- Hf2Au3Cu, (110) slab, thickness of about 7 Å, with substitution of the outermost Au by Pd: DFT-PBEsol average nearest-neighbor distance ⟨dNN⟩ 2.698 Å, height difference Δz between the highest and lowest atoms 4.860 Å, dNN between a substituted site and the rest of the film 2.618 Å
- CaPtPdGe2 (space group I-4m2): PBEsol+DMFT maximum PM-phase persistent d-shell moment 0.019 μB, max. instantaneous d moment 0.700 μB, quasiparticle mass enhancement 1.006
- Ag6Mo2O7F3Cl (space group P3m1), N on the O site (N_O) (site 2 of 3), 1 in every 14 substituted: DFT (r2SCAN) cell parameter a 7.305 Å, c-axis length 5.955 Å, average distance from the dopant site to its nearest neighbor 1.783 Å, change in average atomic volume -1.324 %
- Ca2Pt7CuP3 (space group I-4m2), neutral interstitial H atom (H_i), simulation box of 26 atoms: hybrid DFT (HSE06) mean density of states in a window of roughly ±0.4 eV centred on EF 0.293 states/eV per atom
- PrZnSbO (space group P4/nmm): HISS largest local magnetic moment (spin contribution) 1.887 μB
- TiCoSn (space group Pnma), Pb substituting for Sn, 1 in 8: DFT (r2SCAN) mean density of states in a window of roughly ±0.4 eV centred on EF 0.532 states/eV per atom
- ZnVO3 (space group Cmcm): PBEsol+SOC magnetic moment 0.20 μB/atom
- BaLa8Ir4(110) surface (space group C2/m), thickness t = 4.1 Å: vdW-DF2 (remark: doubtful: it includes the strain energy of another functional's geometry) surface energy σ 0.95 J/m²